Simulation summary

Task: estimate the LDA result for an AbA–BcB–CaC–BcB–CaC–AbA-stacked 6-layer WSe2 slab (sites lettered from the bottom, anions in capitals) (remark: not checked against measurements).
Answer: mean electrostatic potential at layer 2's atoms minus layer 1's (from the bottom) -52.5 mV, mean electrostatic potential at layer 3's atoms minus layer 2's (from the bottom) -63.2 mV, mean electrostatic potential at layer 4's atoms minus layer 3's (from the bottom) 60.8 mV, mean electrostatic potential at layer 5's atoms minus layer 4's (from the bottom) -63.6 mV and mean electrostatic potential at layer 6's atoms minus layer 5's (from the bottom) -78.3 mV

Task: estimate the LDA result for a WS2 multilayer of 6 layers stacked AbA/CaC/BcB/CaC/AbA/BcB from the bottom up (sites lettered from the bottom, anions in capitals) (remark: not checked against measurements).
Answer: mean electrostatic potential at layer 2's atoms minus layer 1's (from the bottom) 91.3 mV, mean electrostatic potential at layer 3's atoms minus layer 2's (from the bottom) 78.0 mV, mean electrostatic potential at layer 4's atoms minus layer 3's (from the bottom) -77.9 mV, mean electrostatic potential at layer 5's atoms minus layer 4's (from the bottom) -78.6 mV and mean electrostatic potential at layer 6's atoms minus layer 5's (from the bottom) -91.4 mV

Q: What does LDA give for 4 layers of GaSe stacked AbbA CaaC AbbA BccB (anion sites in capitals) (sites lettered from the bottom, anions in capitals) (remark: not checked against measurements)?
A: The mean electrostatic potential at layer 2's atoms minus layer 1's (from the bottom) is 43.2 mV, the mean electrostatic potential at layer 3's atoms minus layer 2's (from the bottom) is -32.2 mV and the mean electrostatic potential at layer 4's atoms minus layer 3's (from the bottom) is -41.3 mV.

Q: What does rev-vdW-DF2 with spin-orbit coupling give for 6-layer MoS2 in AbA BcB CaC BcB CaC BcB stacking (sites lettered from the bottom, anions in capitals) (remark: not checked against measurements)?
A: The mean electrostatic potential at layer 2's atoms minus layer 1's (from the bottom) is -53.1 mV, the mean electrostatic potential at layer 3's atoms minus layer 2's (from the bottom) is -61.5 mV, the mean electrostatic potential at layer 4's atoms minus layer 3's (from the bottom) is 60.4 mV, the mean electrostatic potential at layer 5's atoms minus layer 4's (from the bottom) is -60.4 mV and the mean electrostatic potential at layer 6's atoms minus layer 5's (from the bottom) is 51.3 mV.